Simulation summary

HSE06 run on hexagonal C2SeSnV4 [P-6m2], P at the C position, 1 in 8 finished: substitution energy = 0.40 eV
HSE06 run on O2Ti-II [Pbcn], Lu at the Ti position, 1 in 16 (remark: doubtful: it includes the strain energy of another functional's geometry) finished: substitution energy = 2.66 eV
GGA-PBEsol run on tetragonal BaO3Zr [I4/mcm], Pt at the Zr position, 1 in 8 finished: substitution energy = 8.57 eV
r²SCAN run on tetragonal Pa [I4/mmm], substitutional Y, 1 in 32 finished: substitution energy = 1.00 eV
HSE06 run on orthorhombic AuBaScTe3 [Cmcm], S at the Te position (3-fold site), 1 in 18 finished: substitution energy = -0.42 eV
r²SCAN run on tetragonal Br2Cl4Rb2V [I4/mmm], Cs at the Rb position, 1 in 8 (remark: doubtful: the cells may be in different spin or electronic states, so their differences needn't come from the stated change) finished: substitution energy = -0.70 eV
MACE-MPA-0 (machine-learned potential) run on tetragonal Au12InPd3 [P4/mmm], Fe at the Pd position (site 1 of 2), 1 in 6 finished: substitution energy = 1.00 eV
r²SCAN run on 3C-CSi [F-43m], Au at the Si position, 1 in 27 finished: substitution energy = 6.35 eV